According to PBE+D3(BJ), CdHgI4 in P-4m2 has an elastic stiffness coefficient c13 of 10.63 GPa, an elastic stiffness coefficient c33 of 15.16 GPa, an elastic stiffness coefficient c44 of 6.90 GPa and a Poisson's ratio (Voigt–Reuss–Hill average) of 0.322.